First-principles data

| Compound | Symmetry | System | Theory | Remark | Result |
|---|---|---|---|---|---|
| monoclinic TiZr2Se6 | C2/m | sheet, 2-layer | r2SCAN+D3(BJ) | - | electron affinity 5.40 eV |
| L12 FeNi3 | Pm-3m | (111)-oriented surface, 6.0 Å thick film | WC | - | density of states within about 0.2 eV of the Fermi level 0.979 states/eV per atom; largest spin moment on one atom 2.905 μB |
| MnP-type palladium monosilicide | - | (001)-oriented surface, 9.3 Å thick film | DFT-PBE | - | work function 4.72 eV |
| ScInGaN3 | P21/m | - | PET-OMAD-S (machine-learned potential) | without LO-TO splitting | highest zone-center phonon frequency 628 cm⁻¹ |
| titanium monosilicide (TiSi) | - | (001) film, ~10 Å thick, outermost Si replaced by Al | DFT (LDA) | - | work function 4.44 eV |
| rhombohedral ZnHgSeTe | R3m | (11-20)-oriented surface, 6.6 Å thick film | PET-MAD-S 1.6+D3(BJ) (machine-learned potential) | - | surface energy 0.33 J/m² |
| rhombohedral GeSb2Se4 | R3m | - | rev-vdW-DF2 | - | lattice constant a 4.014 Å; lattice constant c 39.14 Å; density 5.763 g/cm³; mean distance to the nearest neighbour 2.782 Å; mean spacing of the layers 13.05 Å |
| tetragonal tungsten(VI) sulfide (WS3) | P4/ncc | sheet, 3-layer | PBE+D3(BJ) | - | ionization potential 5.83 eV |